Calculated properties

monoclinic C₃H₉ClSi (No. 11), at 8 gigapascals by r2SCAN+D3(BJ) → hole mass (harmonic mean over directions) 1.281 m_e
cubic NbCu₇ (No. 225) by HSE06 (remark: doubtful) → volume 13 Å³/atom
HgTa2O6 (P42/mnm) by HSE06 → computed band gap 3.9 eV
InB3P3As (Cm) by r2SCAN (remark: doubtful: the gap is so narrow that the bands may be crossed or inverted) → computed smallest direct gap 0.414 eV